DFT results

crystal  symmetry  case  theory  remark  result
Ag3AsSe3  No. 161  at 4.5 GPa  TPSS  -  calculated band gap 0.38 eV
CsRbMnF6  No. 216  -  MACE-MPA-0 (machine-learned potential)  -  mean atomic volume 19.7 Å^3/atom
NbTiS4  -  sheet  r2SCAN  -  average DOS within approximately ±0.2 eV of the Fermi level 0.200 states/eV per atom; near-E_F spin polarization 94.24 %; highest spin moment of any atom 0.350 μB
Zr3Ge3N8  No. 146  +1.6% biaxial strain in the (0001) plane  SevenNet-l3i5 (machine-learned potential)  doubtful: it relaxed to a cell whose proportions differ from the given one's by over 8%  energy relative to the unstrained structure 4.610 meV atom⁻¹; average of the two in-plane principal stresses (tension taken as positive) 3.369 GPa